Computed values

| crystal | symmetry | functional | remark | result |
|---|---|---|---|---|
| Y3CoGa3Sn2 | P-62m | r²SCAN | - | Drude plasma frequency 2.90 eV; root mean square (RMS) electron velocity on the Fermi surface 4.49 ×10⁵ m/s; bulk resistivity × electron mean free path 28.1 ×10⁻¹⁶ Ω m²; smallest intraband plasma frequency 2.86 eV; maximum Drude plasma frequency 2.97 eV; resistivity–mean free path product along the best axis 25.4 ×10⁻¹⁶ Ω m² |
| monoclinic Sr₂NdPaS₆ | P2₁/c | r2SCAN+rVV10 shifted to the HSE06 gap | 4f levels left out | threshold energy for direct absorption of 1 per micrometer 3.33 eV; calculated excess of the optical onset over the energy gap 0.17 eV; threshold energy for direct absorption of 10 per micrometer 3.47 eV; absorption coefficient at 589 nm from direct transitions 0.00 per μm; ideal solar cell efficiency for a 0.5 μm thick absorber with direct absorption only 2.2 % |
| orthorhombic Eu₂RhPdGa₄ | Amm2 | r²SCAN | - | local magnetic moment on Rh -0.08 μ_B |
| KSrCuBr4 | P21/m | r2SCAN+rVV10 | - | mh* along b 1.1 m_e; valence-band hole effective mass at an angle of 5° to the reciprocal axis a* 14 m_e; m* of holes at 5° from the c-axis 38 m_e |